Simulation summary

Formula; Space group; Functional; Volume [Å³/atom]
ReSSe; R3m; rev-vdW-DF2; 18.8